With rev-vdW-DF2, we obtain for CrS2 in P-3m1 (+0.8% biaxial strain in the (0001) plane) an average DOS within approximately ±0.2 eV of the Fermi level of 0.665 states/eV per atom, an average electron speed at the Fermi level of 2.733 10⁵ m/s, a spin polarization near the Fermi level of 85.43 %, a highest spin moment of any atom of 2.326 μB, a strain energy per atom of 0.864 meV/atom and an average in-plane stress (σ_xx + σ_yy)/2 (tensile > 0) of 1.204 GPa.

Calculations on InBP2 in P3m1 with LDA (VWN) yield an average DOS within approximately ±0.2 eV of the Fermi level of 0.105 states/eV per atom.

With DFT-PBEsol, we obtain for Ni2GeSi in Pmn21 (+1% biaxial strain in the (001) plane) an average DOS within approximately ±0.2 eV of the Fermi level of 0.260 states/eV per atom and an average in-plane stress (σ_xx + σ_yy)/2 (tensile > 0) of 2.735 GPa.

With DFT-r2SCAN, we obtain for Ru3Pt in Pmm2 (-0.8% uniaxial strain along [010]) an average DOS within approximately ±0.2 eV of the Fermi level of 1.057 states/eV per atom, an average electron speed at the Fermi level of 3.885 10⁵ m/s, a strain energy per atom of 1.350 meV/atom and a uniaxial tensile stress (negative in compression) of -3.877 GPa.

With DFT-PBEsol, we obtain for RuCuAl intermetallic in Fmmm, orthorhombic an average DOS within approximately ±0.2 eV of the Fermi level of 0.590 states/eV per atom.

Calculations on C3GeSi3Sn in R3m, rhombohedral (uniaxially strained by +1% along [1-100]) with GFN1-xTB (tight binding) yield an average DOS within approximately ±0.2 eV of the Fermi level of 0.111 states/eV per atom.

Calculations on an isolated sheet of AsClCuGa with DFT-PBE yield an average DOS within approximately ±0.2 eV of the Fermi level of 0.508 states/eV per atom.

Calculations on the dysprosium nickel silicide DyNi2Si2 in I4/mmm, tetragonal with DFT-PBEsol (remark: doubtful) yield an average DOS within approximately ±0.2 eV of the Fermi level of 1.509 states/eV per atom and a spin polarization near the Fermi level of -60.37 %.

Calculations on the tungsten zirconium sulfide WZrS4 in P-6m2, hexagonal (fixed WMoS4 cell) with r²SCAN+rVV10 (remark: doubtful) yield an average DOS within approximately ±0.2 eV of the Fermi level of 0.122 states/eV per atom.

Calculations on ordered Ta0.2Nb0.8C in R-3m, rhombohedral (+4.5% equibiaxial strain in (0001), other strain components zero) with DFT-PBE (remark: doubtful: the k-mesh, or the interpolation on it, may be too coarse) yield an average DOS within approximately ±0.2 eV of the Fermi level of 0.439 states/eV per atom.

Calculations on AuNiPdSn intermetallic in P3m1, trigonal ((11-20) plane strained biaxially by -1.2%) with DFT-r2SCAN yield an average DOS within approximately ±0.2 eV of the Fermi level of 0.466 states/eV per atom and an average electron speed at the Fermi level of 5.173 10⁵ m/s.

With DFT-PBE, we obtain for the tungsten phosphide WP in P-6m2, hexagonal (at a pressure of 10 GPa) an average DOS within approximately ±0.2 eV of the Fermi level of 0.367 states/eV per atom and an average electron speed at the Fermi level of 7.030 10⁵ m/s.